compound, symmetry, system, functional, remark, result, expt.
tetragonal rutile tin dioxide, -, -2% uniaxial strain along [001], rigid-ion Morse (force field), -, strain energy 5.408 meV/atom; uniaxial stress (tension positive) -7.298 GPa, -
Pt3Ge, Fm-3m, at 15 GPa, LDA, -, density of states within about 0.2 eV of the Fermi energy 0.560 states/eV per atom; Fermi velocity averaged over the Fermi surface 6.439 10⁵ m/s, -
InAl5N6, Cm, +2.4% biaxial strain in the (100) plane, r²SCAN, -, cell volume per atom 11.5 Å3/atom, -
Hf4Sn2SiGeO16, P-4m2, +1.6% uniaxial strain along [110], PBEsol, -, cell volume per atom 12.2 Å3/atom, -
ordered Sr0.5Ca0.5TiO3, I-42m, +0.5% uniaxial strain along [110], rigid-ion Morse (force field), -, cell volume per atom 11.7 Å3/atom, -
ordered W0.5Mo0.5Se2, P-6m2, -1% biaxial strain in the (0001) plane, r2SCAN+D3(BJ), -, average electron effective mass 0.51 m0, -
antifluorite lithium selenide, -, +0.5% biaxial strain in the (110) plane, PBE, -, strain energy 0.148 meV/atom; avg. in-plane stress (+ = tension) 0.382 GPa, -
tellurium trioxide, R-3c, -3% biaxial strain in the (0001) plane, PBEsol, -, low-frequency dielectric constant 14.2, -
ordered Sc0.5Al0.5N, R-3m, R-3m order with 25% unlike pairs, rev-vdW-DF2, -, calculated E_gap 0.48 eV, -
PtRh, R-3m, +1.6% biaxial strain in the (0001) plane, PET-MAD-S 1.6 (machine-learned potential), -, lowest optical phonon frequency at Γ (imaginary shown as negative) 133.2 cm^-1, -
NbLiSe3, C2/c, -, PBE, -, cell volume per atom 22.7 Å3/atom, -
Si2CGe, Pmn21, -, PBE+D3(BJ), -, density of states within about 0.2 eV of the Fermi energy 0.127 states/eV per atom, -
ordered Hf0.5Zr0.5O2, P-4m2, +2% biaxial strain in the (001) plane, PBE, -, lattice parameter a 3.678 Å; c-axis lattice parameter 5.217 Å; density ρ 7.854 g/cm3; average nearest-neighbor distance 2.091 Å; shortest Hf nearest-neighbour distance 2.086 Å; longest center-to-vertex distance in the Hf coordination polyhedron 2.086 Å, -
zinc-blende aluminum phosphide, F-43m, +2.4% biaxial strain in the (110) plane, LDA, without LO-TO splitting, top zone-centre optical mode 426 cm^-1, unstrained AlP (F-43m): zone-centre TO phonon 13.2 THz
PdLi2I6, I4/mmm, -, r²SCAN, doubtful: the gap is so narrow that the bands may be crossed or inverted, calculated E_g^dir 0.484 eV, -
MgCu3S4, P4mm, -, SevenNet-l3i5 (machine-learned potential), -, cell volume per atom 18.1 Å3/atom, -